Compound	System	Functional	Remark	Binding energy before reaction (negative if bound) [eV]
rebonded SB steps on clean Si(001)-(2×1)	reaction AsH2C(CH3)3(g) → AsHC(CH3)3* + H* (dissociative adsorption) at the two atoms of the upper terrace's last dimer (bare Si and bare Si), 4.73 nm² cell	RPBE//r2SCAN+rVV10	not checked against measurements; a bare dimer is flat rather than buckled in some state; other bonds change too; the steps were kept buckled, though a level form with spins is lower in some methods	-0.72